First-principles data

compound, symmetry, functional, result
trigonal MgHfRh₂Ga₂, P3̄m1, r2SCAN meta-GGA, n(Hf 5d) per atom summed over filled states 3.0; occupied Hf 5d band center relative to the Fermi level -2.76 eV; n(Rh 4d) per atom summed over filled states 8.4; occupied Rh 4d band center relative to the Fermi level -2.66 eV; n(Ga 4s) per atom summed over filled states 1.2; occupied Ga 4s band center relative to the Fermi level -7.15 eV
monoclinic Ba₂AgZn₆Ga, C2/m, r2SCAN meta-GGA, cell volume per atom 23.0 A^3/atom